DFT results

Hf2Ti5N7 (hafnium titanium nitride) (space group R-3m), O_N defect (site 1 of 4), 14.3% O doping | PBEsol+DMFT | max. long-lived d moment (PM state): 0.099 μB | instantaneous d-shell moment (maximum over sites): 1.422 μB
TbNiAl2 (space group Cmcm) | PBEsol+DMFT (remark: 4f levels left out) | theoretical VBM–CBM gap: 0.00 eV
In3Ga2Te5 (indium gallium telluride) (space group C2/m), neutral In_Te defect (site 1 of 3), cell size N_atoms = 30 | r²SCAN | avg. 1NN radial relaxation around the defect (+ outward, − inward): -0.051 Å | displacement d_max of the most displaced host atom: 0.111 Å
ZrTaIr6 intermetallic (space group P4/mmm), neutral v_Ir defect (site 1 of 2), 32-site supercell, all Δμ = 0 relative to the elemental phases | LDA | energy of formation: 3.33 eV
Hf3PdNiCuAl3 (space group P-6) | r²SCAN | electronic density of states near the Fermi level (within about 0.4 eV): 0.514 states/eV per atom
WRhPt14 intermetallic (space group P4/mmm) | r2SCAN+SOC | electronic density of states near the Fermi level (within about 0.4 eV): 1.112 states/eV per atom
BaSr2AlO (space group Pmmm), neutral Sr vacancy, 30-atom cell | HISS | electronic density of states near the Fermi level (within about 0.4 eV): 0.577 states/eV per atom
TiTaNbIr intermetallic (space group F-43m), neutral v_Ta defect, cell size N_atoms = 32 | r²SCAN | electronic density of states near the Fermi level (within about 0.4 eV): 0.809 states/eV per atom
Ti3InAl2 intermetallic (space group P4/mmm), (110) slab, 8.1 Å slab | r2SCAN+D3(BJ)-ATM | theoretical VBM–CBM gap: 0.00 eV
CaY2Se4 (calcium yttrium selenide) (space group Imma) | GGA-PBEsol | formation energy: -1.93 eV atom⁻¹
Zr4C2SiSn (space group P-6m2) | GGA-PBEsol | electronic density of states near the Fermi level (within about 0.4 eV): 0.355 states/eV per atom
Hf2Fe3Al (space group P63/mmc) | GGA-PBEsol | lattice constant a: 4.950 Å | cell parameter along the c axis: 7.954 Å
Ca4IrCu intermetallic (space group C2/c), (001) slab, 10.6 Å slab | GGA-PBEsol | specific surface energy: 0.80 J m-2
Pd2AuBi4 intermetallic (space group R-3m), (10-11) slab, 11.8 Å slab | r2SCAN+SOC (remark: doubtful: it includes the strain energy of another functional's geometry) | specific surface energy: 0.42 J m-2
Cr5Al6 intermetallic (space group Immm) | GGA-PBEsol (remark: not the ground state) | V/N: 14.4 Å3/atom
Al8P7As (space group Amm2), Hg_Al defect (site 6 of 6), 1 out of 16 | r²SCAN | ΔE_sub: 2.66 eV